the reaction Al(CH3)2* + NiCl2* → Al(CH3)2Cl* + NiCl* on Al-terminated Ni2Al3(10-11)
functional: rev-vdW-DF2
remark: this method missed its lab check; the saddle is only one stage's, and another may be higher; DFT didn't follow the whole path
E$_{a}$ relative to separately adsorbed reactants: 0.11 eV

reaction Al(CH$_{3}$)$_{2}$Cl* + ZrBr$_{4}$* → Al(CH$_{3}$)$_{2}$BrCl* + ZrBr$_{3}$* on Al-terminated D023-ZrAl$_{3}$(110)
functional: optB88-vdW//rev-vdW-DF2
remark: the same calculation in rev-vdW-DF2 missed its lab check; the saddle is only one stage's, and another may be higher; a much lower path may exist; DFT didn't follow the whole path
E$_{a}$ relative to separately adsorbed reactants: 1.65 eV

reaction of adsorbed MoNI$_{3}$ with adsorbed H to produce adsorbed MoNI$_{2}$ and HI on the Mo/N-terminated (001) surface of β-Mo$_{2}$N
functional: rev-vdW-DF2
remark: this method missed its lab check; the program warned about an electronic state; the barrier may be far too high, as the path may not begin at the reactant's lowest pose; the path's real top is probably higher; probably too high; only an estimate, as no saddle converged
E$_{a}$ relative to separately adsorbed reactants: 2.31 eV

step in which adsorbed TiI4 and adsorbed SiCl3 react to give adsorbed TiI3 and adsorbed SiCl3I on Si/Ti-terminated Ti5Si3(0001)
functional: r²SCAN+rVV10//rev-vdW-DF2
remark: the same calculation in rev-vdW-DF2 missed its lab check; run without spin, with rev-vdW-DF2's change with spin added; the program warned about an electronic state; the barrier may be too low, as DFT didn't follow the whole path
E$_{a}$ relative to separately adsorbed reactants: 1.72 eV

reaction CH$_{2}$CHCHO* + O* → CH$_{2}$CHCO* + OH* on the Ni(111) surface
functional: rev-vdW-DF2
remark: this method missed its lab check
E$_{a}$ relative to separately adsorbed reactants: 1.37 eV

reaction Rh(EtCp)(cod)* + O* → Rh(cod)* + cyclo[C(CH2CH3)CH(O)CHCHCH]* on Rh(100), cod: 1,5-cyclooctadiene
functional: RPBE//rev-vdW-DF2
remark: an adsorbed state has a lower form, perhaps behind a barrier; only an estimate, as no saddle converged
E$_{a}$ relative to separately adsorbed reactants: 0.52 eV

reaction HfNBr$_{3}$* + H* → HfNBr$_{2}$* + HBr* on the Hf/N-terminated HfN(100) surface
functional: rev-vdW-DF2
remark: this method missed its lab check; freeing the products takes more than this barrier; a much lower path may exist; the path's real top is probably higher; only an estimate, as no saddle converged; a reactant or product has no intact minimum
E$_{a}$ relative to separately adsorbed reactants: 2.67 eV

reaction Pt(MeCp)(CH3)3* + H* → Pt(CH3)3* + MeCpH* on Pt(111), MeCpH: 1-methylcyclopentadiene
functional: r²SCAN+rVV10//rev-vdW-DF2
remark: the same calculation in rev-vdW-DF2 missed its lab check; only an estimate, as no saddle converged
E$_{a}$ relative to separately adsorbed reactants: 0.72 eV

reaction Rh(CH2CHCH2)(CO)2* + H* → Rh(CO)2* + CH3CHCH2* on Si-terminated MnP-type RhSi(011) (axes b < a < c) precovered with 12.6 H per nm², supercell area of 1.58 nm²
functional: rev-vdW-DF2
remark: this method missed its lab check on clean surfaces' barriers; the layer rearranges into a higher form than its reference, and a lower one may exist; the barrier may be too low, as DFT didn't follow the whole path; DFT didn't follow the whole path
E$_{a}$ relative to separately adsorbed reactants: 1.05 eV

surface step Al(CH$_{3}$)$_{3}$* + NiCl$_{2}$* → Al(CH$_{3}$)$_{3}$Cl* + NiCl* on the aluminum-terminated (100) face of NiAl
functional: RPBE//rev-vdW-DF2
remark: only an estimate, as no saddle converged; further bonds break past the saddle
E$_{a}$ relative to separately adsorbed reactants: 0.33 eV

Si$_{2}$H$_{6}$* + Br* → SiH$_{3}$SiH$_{2}$* + HBr* over the Mo/Si-terminated (110) face of tetragonal MoSi$_{2}$
functional: RPBE//rev-vdW-DF2
remark: an adsorbate has partly split
E$_{a}$ relative to separately adsorbed reactants: 1.16 eV

reaction NbF$_{5}$* + H* → NbF$_{4}$* + HF* on Si-terminated NbSi$_{2}$(10$\bar{1}$2) precovered with 9.8 H per nm², supercell area of 1.53 nm²
functional: r²SCAN+rVV10//rev-vdW-DF2
remark: the same calculation in rev-vdW-DF2 missed its lab check on clean surfaces' barriers; it may split as it lands; the surface itself rearranges; the layer rearranges into a higher form than its reference, and a lower one may exist; the barrier may be too low, as DFT didn't follow the whole path; DFT didn't follow the whole path
E$_{a}$ relative to separately adsorbed reactants: 2.07 eV

reaction Co(Me-amd)2* + H* → Co(Me-amd)* + HMe-amd* on Co(0001), HMe-amd: N,N'-dimethylacetamidine, Me-amd: N,N'-dimethylacetamidinate
functional: optB88-vdW//rev-vdW-DF2
remark: the same calculation in rev-vdW-DF2 missed its lab check
E$_{a}$ relative to separately adsorbed reactants: 1.93 eV

the reaction MoOCl4* + H* → MoOCl3* + HCl* on Mo(321) precovered with 10.8 H per nm², 1.11 nm² cell
functional: rev-vdW-DF2
remark: this method missed its lab check on clean surfaces' barriers; it may split as it lands; close to its periodic image, so may depend on the cell's size; the path's real top is probably higher; only an estimate, as no saddle converged; further bonds break past the saddle
E$_{a}$ relative to separately adsorbed reactants: 0.97 eV

reaction Ru(Me-amd)2(CO)2* + O* → Ru(CH3NC(CH3)NCH2)(Me-amd)(CO)2* + OH* on Ru(0001) precovered with 5.0 O per nm², 1.59 nm² cell, Me-amd: N,N'-dimethylacetamidinate
functional: rev-vdW-DF2
remark: this method missed its lab check on clean surfaces' barriers
E$_{a}$ relative to separately adsorbed reactants: 1.40 eV

the reaction Hf(CH3)* + H* → Hf* + CH4* on Si-terminated HfSi(210) (axes b < c < a)
functional: RPBE//rev-vdW-DF2
remark: the saddle is only one stage's, and another may be higher; a lower minimum lies just before the saddle; DFT didn't follow the whole path
E$_{a}$ relative to separately adsorbed reactants: 0.61 eV

elementary step H$_{2}$(ads) + Cl(ads) → HCl(ads) + H(ads) on Al/Co-terminated CoAl(110) at a precoverage of 7.7 Cl nm⁻², supercell area of 0.91 nm²
functional: optB88-vdW//rev-vdW-DF2
remark: the same calculation in rev-vdW-DF2 missed its lab check on clean surfaces' barriers; it may split as it lands; DFT didn't follow the whole path
E$_{a}$ relative to separately adsorbed reactants: 0.89 eV

reaction TiF$_{4}$* + Al* → TiF$_{3}$* + AlF* on Al-terminated Al$_{3}$Ti(110) precovered with 17.1 Al per nm², supercell area of 1.4 nm²
functional: rev-vdW-DF2
remark: this method missed its lab check on clean surfaces' barriers; the surface itself rearranges; the layer rearranges into a higher form than its reference, and a lower one may exist; a structure isn't fully relaxed; the barrier may be too low, as DFT didn't follow the whole path; DFT didn't follow the whole path
E$_{a}$ relative to separately adsorbed reactants: 0.07 eV

reaction CoCl2* + Si* → CoCl* + SiCl* on Co/Si-terminated CoSi2(110)
functional: r²SCAN+rVV10//rev-vdW-DF2
remark: the same calculation in rev-vdW-DF2 missed its lab check; the saddle is only one stage's, and another may be higher; DFT didn't follow the whole path
E$_{a}$ relative to separately adsorbed reactants: 0.61 eV

reaction SiCH3* + H* → CH4* + Si* on Ni/Si-terminated NiSi(010) (axes b < a < c)
functional: optB88-vdW//rev-vdW-DF2
remark: the same calculation in rev-vdW-DF2 missed its lab check
E$_{a}$ relative to separately adsorbed reactants: 2.05 eV

reaction CCHCHCHCHC* + O* → CCHCHCHCC* + OH* on the Ir(100) surface
functional: r²SCAN+rVV10//rev-vdW-DF2
remark: the same calculation in rev-vdW-DF2 missed its lab check
E$_{a}$ relative to separately adsorbed reactants: 1.45 eV

step in which adsorbed Al(CH3)2 and adsorbed RuCl2(CO)3 react to give adsorbed Al(CH3)2Cl and adsorbed RuCl(CO)3 on Al/Ru-terminated RuAl(110)
functional: optB88-vdW//rev-vdW-DF2
remark: the same calculation in rev-vdW-DF2 missed its lab check; the saddle is only one stage's, and another may be higher; the barrier may be too low, as DFT didn't follow the whole path; the barrier may be far too high, as the path may not begin at the reactant's lowest pose; DFT didn't follow the whole path
E$_{a}$ relative to separately adsorbed reactants: 2.26 eV

the reaction Al(CH3)2* + CuI* → Al(CH3)2I* + Cu* on Al/Cu-terminated η2-CuAl(001) (axes b < c < a)
functional: optB88-vdW//rev-vdW-DF2
remark: the same calculation in rev-vdW-DF2 missed its lab check
E$_{a}$ relative to separately adsorbed reactants: 0.69 eV

reaction H2* + O* → OH* + H* on Si-terminated Mo3Si(110) precovered with 14.8 Si per nm², supercell area of 1.35 nm²
functional: optB88-vdW//rev-vdW-DF2
remark: the same calculation in rev-vdW-DF2 missed its lab check on clean surfaces' barriers; the surface itself rearranges; the layer has a lower arrangement that the search missed; the barrier may be too high, as the path starts above the reactants' lowest state; a lower path, on which other bonds change too, may exist
E$_{a}$ relative to separately adsorbed reactants: 2.09 eV
reverse barrier height, E$_{b}$,rev, from products at infinite separation on the surface: 1.71 eV

reaction Ta(N(CH3)2)4(NH)* + H* → Ta(N(CH3)2)3(NH)* + HN(CH3)2* on N-terminated ε-TaN(10-11)
functional: r²SCAN+rVV10//rev-vdW-DF2
remark: the same calculation in rev-vdW-DF2 missed its lab check
E$_{a}$ relative to separately adsorbed reactants: 2.39 eV

reaction TiCp(NH)Cl3* + H* → TiCp(NH)Cl2* + HCl* on N/Ti-terminated TiN(100)
functional: r²SCAN+rVV10//rev-vdW-DF2
remark: the same calculation in rev-vdW-DF2 missed its lab check; a reactant or product has no intact minimum
E$_{a}$ relative to separately adsorbed reactants: 2.03 eV

reaction ZrI* + H* → Zr* + HI* on Si-terminated ZrSi2(021) (axes c < a < b)
functional: rev-vdW-DF2
remark: this method missed its lab check; the path's real top is probably higher; probably too high; only an estimate, as no saddle converged
E$_{a}$ relative to separately adsorbed reactants: 2.60 eV

the reaction MoO2Br2* + Si* → MoO2Br* + SiBr* on Si-terminated Mo5Si3(110)
functional: optB88-vdW//rev-vdW-DF2
remark: the same calculation in rev-vdW-DF2 missed its lab check
E$_{a}$ relative to separately adsorbed reactants: 0.79 eV